[HSE] NaCaLaCl6 (space group P3, #143): calculated Eg (direct) = 6.127 eV